| Crystal | Space group | Method | Remark | Result |
|---|---|---|---|---|
| La8Sc2Sb2SeS3 | C2/m, no. 12 | PET-OMat-S (machine-learned potential) | - | mean atomic volume 30.0 Å³ per atom |
| In2MnZnF6 | Fm-3m | MACE-MPA-0 (machine-learned potential) | without LO-TO splitting | highest Γ-point phonon frequency 422 cm^-1 |
| intermetallic TaMo2 | Fd-3m, no. 227 | HSE06 | - | DOS within ~0.2 eV of E_F 0.680 states/eV per atom |
| intermetallic CuSn | I4/mmm, no. 139 | r2SCAN | - | density 7.877 g/cm3; ⟨d_NN⟩ 2.664 angstrom; lattice parameter a 3.141 angstrom; unit cell dimension c 15.58 angstrom; average distance from the Sn site to its 8 nearest neighbors 2.944 angstrom |